Computed values

| Crystal | Space group | Functional | Result |
|---|---|---|---|
| TiMnN2 | P4/nmm | r2SCAN meta-GGA | mean atomic volume 9.5 Å^3/atom |
| MgCaTe2 | R-3m | an optimally tuned hybrid with spin-orbit coupling | computed bandgap 2.59 eV |